crystal & space group & theory & theoretical energy gap [eV] \\
\hline
NiAs2O6 & P-31m & r²SCAN+U & 3.41 \\
La2SnO5 & Pnma, orthorhombic & r2SCAN meta-GGA & 3.48 \\